Calculations on the gas-phase metathesis Ni(C3H5)(C5H5) + AlH₃ → NiH(C5H5) + AlH₂(CH₂CHCH₂) with PBE0-D3(BJ)//ωB97X-D3(BJ) (remark: not checked against measurements; spin-contaminated) yield a singlet TS enthalpy at 298 K with respect to the isolated reactants (step 1 of 2) of -15.5 kJ/mol. With r2SCAN+rVV10//rev-vdW-DF2, we obtain for the reaction Ni(iPr-amd)2* + H* → Ni(iPr-amd)* + HiPr-amd* on Al/Ni-terminated NiAl(110) (HiPr-amd: N,N'-diisopropylacetamidine, iPr-amd: N,N'-diisopropylacetamidinate) (remark: this method puts whole depositions too far uphill) a reaction energy for separately adsorbed reactants and products of -0.97 eV. With r2SCAN+rVV10, we obtain for a gain peak (mostly the antisymmetric C-H stretch of CH3 bonded to Si) in the infrared difference spectrum (after less before, reacting groups only, field normal to the surface, 20 cm-1 line width) of the step O-H* + SiMe3Cl → O-SiMe3* + HCl on amorphous SiO₂ surface carrying 4.1 × 10¹⁴ OH/cm² (cell area 1.5 nm²) (remark: not checked against measurements; one small patch, and a learned potential made the glass; the product may have lower forms) an IR intensity gain per cell, expressed as a single line of equal peak height of 11 km/mol. Calculations on the Cl-loss channel forming CBr₂I⁻ in DEA to gaseous CClBr₂I with r2SCAN-D4//ωB97X-D3(BJ) (remark: not checked against measurements) yield a 0 K thermochemical threshold energy of 0.36 eV. With DFT (r2SCAN), we obtain for a Ga atom (neighbours O at 1.80, 1.87 and 2.09 Å; nearest metal Zn at 3.10 Å; 1.73 Å from the defect) with the most spin in its sphere at an O vacancy (charge +1; the missing O was bonded to 1 In and 2 Ga; nearest metals Ga at 1.7 Å, In at 2.1 Å, Ga at 2.3 Å, Ga at 3.2 Å and Ga at 3.7 Å) in amorphous phase of In-Ga-Zn-O with 2:3:1 cation stoichiometry (remark: a learned potential made the glass; this form is never the stable one in HSE06) an atomic s spin population ρs in the PAW sphere of 0.131 electrons, an atomic p spin population (PAW sphere) of 0.110 electrons and a d component of the site-projected spin magnetisation (PAW sphere) of 0.002 electrons. Calculations on gaseous SnMe3(acac) (name: (acetylacetonato)trimethyltin) with ωB97X-D3(BJ) yield a vibrational zero-point energy of 6.038 eV. With PBE0-D3(BJ)/SMD//B3LYP-D4 with no outer waters and a literature proton hydration energy, we obtain for the aqueous equilibrium [Hf(OH)4(H2O)2] + HSO4⁻ + H⁺ ⇌ [Hf(SO4)(OH)2(H2O)3] + H2O (ligand, in any protonation state: sulfate) (remark: not checked against measurements, and ωB97M-V/SMD's mean absolute error on binding constants is 8.1 log units) a log Keq at 25 °C of 12.3. Calculations on an O atom (of a hydroxyl; neighbours Zn at 2.03 Å (which has 4 O), Zn at 2.09 Å (4 O), In at 2.15 Å (5 O); H at 0.980 Å; 0.98 Å from the defect) at interstitial H (charge +1; as a hydroxyl; nearest metals Zn at 2.4 Å, In at 2.5 Å, Zn at 2.8 Å, Zn at 2.9 Å and Ga at 3.2 Å) in a-InGaZnO₄ (low density, 4.75 g/cc) with r2SCAN with a full core hole (remark: such values missed their lab check; a learned potential made the glass; includes a lasting rearrangement of the glass) yield an O K-edge XANES onset shift (same atom, with defect minus without) of 1.71 eV and an O K-edge XANES centroid shift (same atom, with defect minus without) of 0.79 eV. Calculations on the fifth transition state in the aqueous cleavage of the Si-N bond of Si(NH2)2F-NHSiH3 (a cluster model of silicon nitride) by water (6 further explicit waters, in pure water, associative path; at this point: H transfer) with B3LYP-D4/C-PCM yield a Si(central)–N(leaving) bond length of 1.982 Å and a magnitude of the unstable-mode frequency of 409 cm^-1. Calculations on the reaction BuPO3H2 → C4H10O3P* + H* (by C-H scission; BuPO3H2 = butylphosphonic acid) on bare Cu(111) (1.48 nm² cell, gas at 10 Pa) with transition-state theory on rev-vdW-DF2//r2SCAN+rVV10 (remark: this method missed its lab check on sticking probabilities; assumes that the H is carried off; with estimated vibrations) yield a log₁₀ of the net reaction rate per surface site (s⁻¹) at 150 °C, side reactions ignored of -6.8, a log₁₀ of the net reaction rate per surface site (s⁻¹) at 250 °C, side reactions ignored of -5.8, a log₁₀ of the net reaction rate per surface site (s⁻¹) at 350 °C, side reactions ignored of -5.1 and a log₁₀ of the net reaction rate per surface site (s⁻¹) at 450 °C, side reactions ignored of -4.5. Calculations on the reaction Si-CH3 + NH3 → Si-NH2 + CH4 of one molecule with one Si-CH3 bond in methyl-terminated OSG (SiCOH) with Me/Si ≈ 0.33 (Si₃₀C₁₀O₅₅H₃₀ cell) (a single 1.83 Å bond, picked for its low product energy, between the attacked Si (bound to 3 O, 1 C) and the leaving C (bound to 3 H, 1 Si, angles to the bond 109°, 112°, 113°)) with PBE0-D3(BJ) on r2SCAN+rVV10 geometries (remark: the same calculation in r2SCAN+rVV10 missed its lab check on reaction energies; the glass is a bond-switching model) yield a ΔE_rxn (vs. free molecule + empty glass, by-product removed to the gas phase, negative = favourable) of -0.79 eV. With RPBE//rev-vdW-DF2, we obtain for HN(CH₃)₂* dissociation to CH₃NHCH₂* + H* on the CoAl(110) surface exposing both Al and Co (remark: not checked against measurements) a reaction energy for separately adsorbed reactants and products of -0.14 eV.